Calculated properties

Compound, Space group, System, Functional, Remark, Result
gas-phase dissociation HfCp(OH)2⁻ → Hf(OH)2 + Cp⁻, -, -, ωB97M-V//ωB97X-D3(BJ), not checked against measurements, ΔE_diss(0 K) 2.42 eV
gaseous MoCpCl(CO), -, name: carbonylchloro(cyclopentadienyl)molybdenum, B2GP-PLYP-D3(BJ)//ωB97X-D3(BJ), "the singlet is spin-contaminated, so the true gap is probably about twice this", E_el(S = 0) − E_el(S = 1) 0.18 eV
Ru(EtCp)2 adsorbed on bare RuAl(110), -, "coverage 1.00 per nm², reacted: split into RuC14H17 (on Al and Ru) and H (on Ru), 2 Ru-C and 1 C-H bonds opened", rev-vdW-DF2, the same calculation in r2SCAN+rVV10 missed its lab check; other products may be lower, E_ads for reactive adsorption from the gas phase (negative if exothermic) -2.01 eV
InGaZnO4, P2/m, "Mg on Zn's site next to interstitial O, Ga and Zn ordered in rows, charge +2, atom: O with 2 O at 1.46 to 1.51 Å, 1 In at 2.29 Å and 1 Mg at 2.39 Å, part of the defect", r2SCAN ΔSCF, "such values missed their lab check; less sure, as charge may have moved towards the hole", O 1s core-level binding energy shift relative to the average over O sites in the perfect crystal 5.07 eV; core-hole screening component of the O 1s XPS chemical shift with respect to the mean over oxygen sites in the defect-free crystal -0.41 eV